PBEsol ΔSCF on r2SCAN+rVV10 geometries gives a surface Mo atom (bonded to 2 O and 10 Mo, and to S of the adsorbate; 1.1 Å below the adsorbate-free surface's top heavy atom) beside reacted H2S (split into SH (on Mo) and H (on Mo)) on Mo(110) slab with a p(2×1) array of O adatoms in threefold-coordinated hollows (½ monolayer) (0.89 nm⁻² coverage) (remark: other products may be lower) a core-level Mo 3d5/2 binding energy (from the Fermi level, calibrated to one measured line) of 228.24 eV and a core-level Mo 3d5/2 binding-energy shift (relative to the substrate's own line) of 0.35 eV.